Computed values

Formula; Symmetry; Case; Theory; Remark; Result
bixbyite In2O3; Ia-3; N on O's site, charge +3, spin 1, about C1 symmetry, nucleus: In with 5 O at 2.09 to 2.17 Å, 2.58 Å from the atom with the most spin; r²SCAN on HSE06 geometries; -; "quadrupole coupling eQVzz/h of ¹¹⁵In 196 MHz; net spin on the atom (in its Voronoi cell) 0.012 electrons"
InGaZnO4; P2/m; Cr on Ga's site, Ga and Zn ordered in rows, charge +2, spin 1/2, about Cs symmetry, nucleus: In with 6 O at 2.13 to 2.27 Å, 3.61 Å from the atom with the most spin, mean of 2 alike; r²SCAN on HSE06 geometries; the sign means little, as η is near 1; quadrupole coupling eQVzz/h of ¹¹⁵In 150 MHz